Computed values

magnesium oxide (MgO) in Fm-3m, Mg-site Hg, charge +1, spin 1/2, about D4h symmetry, nucleus: Mg with 6 O at 1.99 to 2.12 Å, 4.28 Å from the atom with the most spin, mean of 2 alike
functional: DD-PBE0 on HSE06 geometries
quadrupole coupling eQVzz/h of ²⁵Mg: -6.67 MHz
net spin on the atom (in its Voronoi cell): -0.001 electrons

theta-alumina, Mg–Mg complex (Mg_{Al}–Mg_{Al}), charge +1, spin 3/2, on the Al site with 4 O at a mean 1.77 Å and the Al site with 6 O at a mean 1.93 Å, about C1 symmetry, nucleus: Mg with 4 O at 1.85 to 1.93 Å, part of the defect, 1.91 Å from the atom with the most spin
functional: r2SCAN on HSE06 geometries
quadrupole coupling eQVzz/h of ²⁵Mg: -10.8 MHz
net spin on the atom (in its Voronoi cell): -0.009 electrons